Computed values

Formula  System  Theory  Remark  q_Bader(Kr) [e]  Displacement of the most displaced atom of the amorphous host [Å]  Glass deformation energy E_def [eV]
ZrSiO4 in the amorphous state  one Kr atom, static geometry at the minimum-energy site of one simulation cell, centre 2.41 Å from the closest atom of the guest-free glass, closest contact Kr···O = 2.69 Å  r²SCAN+rVV10  a learned potential made the glass  0.01  0.28  0.32